DFT results

At the r2SCAN meta-GGA level, an O atom (bonded to 1 Ga and 3 Zn; 1.80 Å from the defect) at interstitial H (charge -1; as a hydroxyl; nearest metals Zn at 2.3 Å, Ga at 2.4 Å, Zn at 2.6 Å, Ga at 2.7 Å and Zn at 2.7 Å) in amorphous InGaZnO4 (remark: not checked against measurements; a learned potential made the glass; the structure isn't a minimum in HSE06; it may ionize in a larger cell; metals trap two of the electrons, and in HSE06 such forms are almost never as stable as charge +1; includes a lasting rearrangement of the glass; without the cell's charged background, about 0.2 eV higher per unit of positive charge; with the core hole its sign may differ) shows an initial-state O 1s binding-energy shift (relative to its element's mean in the defect-free film) of 0.33 eV and an initial-state O 1s binding-energy shift (relative to the same atom without the defect) of 0.16 eV.